Simulation summary

Compound & Space group & System & Method & Remark & Result \\
\hline
(101̄0) IrCo₅ surface & P6̄2m, No. 189 & 11.3 Å film & DFT (r2SCAN) & - & magnetic moment 1.70 μB/atom \\
M-type GdTaO4 & C2/c & Sn substituting for Ta, 1 in 4 & hybrid DFT (HSE06) & - & calculated largest spacing between adjacent energy levels near the Fermi level 4.843 eV; calculated HOMO-LUMO energy gap ΔEHL 0.131 eV; net spin magnetisation per cell 27 Bohr magnetons; maximum local spin moment 6.938 Bohr magnetons \\
SiBiTe₃ & P3̄1m, No. 162 & ultrathin sheet, 1 layer & r²SCAN+D3(BJ) & - & electron affinity χ 3.76 eV \\
BaGa3 & P63/mmc & (10-11) surface, 3.6 Å film & HISS+SOC & doubtful: this k-mesh is coarse for a metal & electron affinity χ 3.60 eV \\